Simulation summary

HISS gives a N atom occupying a C lattice site next to a missing C atom in 4H-SiC (one C(h) and one C(k) site, total magnetic moment 0 μB in charge state +1 and 1 μB in charge state 0, metastable configuration for charge +1) (remark: from an extrapolated curve; such barriers missed their lab check, and real ones can be far lower) a classical electron capture barrier at charge +1 from the configuration coordinate diagram of 0.55 eV. HSE predicts that a Ni interstitial in baddeleyite-type HfO₂ (total magnetic moment 1 μB for q = +3 and 0 μB for q = +2) (remark: the host also self-traps holes; such barriers missed their lab check, and real ones can be far lower) has a classical barrier to hole trapping by the defect in charge state +2, from configuration-coordinate curves of 0.04 eV and an activation barrier for capture of a hole at charge +2, Marcus model of 0.04 eV. HISS gives an Al substitutional next to a Ni interstitial in Si (total magnetic moment 1 μB for q = 0 and 0 μB for q = -1) (remark: such barriers missed their lab check, and real ones can be far lower) a classical electron capture barrier at charge 0 from the configuration coordinate diagram of 0.21 eV, a Marcus barrier height for electron trapping at the defect with charge 0 of 0.16 eV and an activation barrier for capture of a hole at charge -1, Marcus model of 1.41 eV.